Simulation summary

crystal & case & method & remark & reaction energy E_rxn, non-interacting separate adsorbates [eV] \\
\hline
elementary step CH2CHCH* + O* → CH2CHC* + OH* on Ir(111) & - & r²SCAN+rVV10//rev-vdW-DF2 & not checked against measurements & 0.05 \\
the reaction Mo(CH3NCH2)(N(CH3)2)3* → Mo(N(CH3)2)3* + CH3NCH2* on Si-terminated Mo3Si(110) & - & optB88-vdW//rev-vdW-DF2 & this method puts whole depositions too far uphill & -1.07 \\
elementary step N2H4* + F* → NH2NH* + HF* on Mo(110) & - & rev-vdW-DF2 & not checked against measurements & 0.43 \\
surface reaction SiHI2(ads) → SiI2(ads) + H(ads) on C49-TiSi2(021) with Si termination (lattice parameters a < c < b) & - & rev-vdW-DF2 & not checked against measurements; the surface itself rearranges; an adsorbate has partly split & -0.12 \\
reaction Ru(cod)(CO)3* + O* → Ru(cyclo[CCH2CH2CHCHCH2CH2CH])(CO)3* + OH* on Ru(0001) & cod: 1,5-cyclooctadiene & rev-vdW-DF2 & this method puts whole depositions too far uphill; a ligand is bound by another atom than usual & 0.37 \\
reaction Al(C2H5)(MeCp)* → Al(C2H5)* + (MeCp)* on Al/Sc-terminated Al3Sc(111) & - & RPBE//rev-vdW-DF2 & this method puts whole depositions too far uphill & -0.92 \\
formation of C5H5* and SiI2* from cyclo[CH(SiI2)CHCHCHCH]* on silicon-terminated TiSi(210) (axis convention b < c < a) & - & r²SCAN+rVV10//rev-vdW-DF2 & not checked against measurements; a bond is so stretched that an adsorbate may be little more than its pieces & -0.31 \\
conversion of Mo(NH)Cl3* and H* to Mo(NH)Cl2* and HCl* on the mixed Mo–N termination of β-Mo2N(001) & - & r²SCAN+rVV10//rev-vdW-DF2 & this method puts whole depositions too far uphill; the program warned about an electronic state & 2.24 \\